DFT results

At the ωB97M-V/SMD//B3LYP-D4 with no outer waters level, the aqueous equilibrium [Hf(OH)4(H2O)2] + C2H5NO2 ⇌ [Hf(C2H5NO2)(OH)4(H2O)] + H2O (ligand, in any protonation state: glycinate) (remark: not checked against measurements, and ωB97M-V/SMD's mean absolute error on binding constants is 8.1 log units) shows a log10 of the equilibrium constant at 25 °C of 3.9 and a standard Gibbs energy of reaction at 25 °C of -22.0 kJ/mol.
At the DFT (r2SCAN) level, the Cu vacancy on Al-terminated D513 Cu2Al3(0001) (top atoms shifted to the lowest form found in the cut's own cell) (remark: this method missed its lab check on pure metals' adatoms; its lowest form is Al vacancy plus Al on Cu's site; a lower path may exist; this form of the face wouldn't be stable in equilibrium) shows a migration barrier of 1.61 eV, an activation energy of diffusion, formation plus migration (stoichiometric crystal at 300 °C) of 2.25 eV and a saddle-point energy relative to the unreconstructed defect of 1.33 eV.
According to DD-PBE0, H interstitial in amorphous In-Ga-Zn-O (In:Ga:Zn = 1:3:2) (Δμ = 0 relative to ½H2, EF = CBM, sample 6 with 168 atoms) (remark: a learned potential made the glass; not checked against measurements) has a formation energy at the most stable site (charge +1) of -0.04 eV, a formation energy at the most stable site (charge -1, counting only the hydride at -1) of -0.02 eV and a formation energy at the most stable site (charge -1, as a hydroxyl beside two trapped electrons) of -0.35 eV.
At the DFT (LDA) level, P42/nmc tetragonal Hf0.5Zr0.5O2, Ba on 3.12% of cation sites, compensating O vacancies on 1.56% of O sites (film constrained in plane to the (111) net of the polar phase, biaxially strained by -2%, own lowest-energy orientation, alloy modeled by one Zr16Hf15BaO63 SQS) (remark: not checked against measurements; the tetragonal cell is distorted, and is tetragonal only on average) shows a shortest edge of the pseudocubic cell of 5.050 Å, a middle edge of the pseudocubic cell of 5.069 Å and a longest edge of the pseudocubic cell of 5.092 Å.
According to DFT (r2SCAN), an added Na atom in organosilicate glass (SiCOH), methyl-to-silicon ratio 2:3 (for q = 0, averaged over cells with only the lowest-energy site of each counted) (remark: not checked against measurements; the glass is a bond-switching model; charge or spin leaves the guest in some cells) has a solution energy (against bulk Na) of 0.96 eV and a solution energy (against a free Na atom) of -0.12 eV.
At the r²SCAN with semicore states level, a Zn atom (bonded to 4 O at 1.91 to 2.08 Å) in amorphous indium zinc oxide with an atomic In:Zn ratio of 1:3 (quenched sample no. 3, free of defects) (remark: such values missed their lab check; a learned potential made the glass) shows a quadrupole coupling C_Q of ⁶⁷Zn of 21.5 MHz.
At the PBEsol ΔSCF on r²SCAN+rVV10 geometries level, a surface O atom (bonded to 2 Al, and to W of the adsorbate; 0.6 Å above the adsorbate-free surface's top heavy atom) beside intact adsorbed WF6 on Al2O3(0001) (α phase, clean surface) (surface coverage 0.73 nm⁻²) (remark: its lab check passed, but had no case like this; partly dissociated, with a bond stretched by over 18%; at best metastable, as a reacted form is lower; a bond of the surface opens; less sure, as electrons probably drifted into a level that the hole pulls down) shows a core-level O 1s binding energy (from the vacuum level of the adsorbate-free surface, calibrated to one measured line) of 537.23 eV and a core-level O 1s binding-energy shift (relative to the substrate's own line) of 1.77 eV.
According to PBE0-D3(BJ)/SMD//B3LYP-D4, the aqueous cleavage of the Si-Si bond of SiH2-SiH2 in the ring SiH2(SiH2)3 (a cluster model of amorphous silicon) by HF (3 additional explicit water molecules, 1 M etchant, associative pathway, not the lowest path found) (remark: this method missed its lab check) has a Gibbs energy barrier at 25 °C (largest rise from the reactants or any minimum reached first) of 84.4 kJ/mol.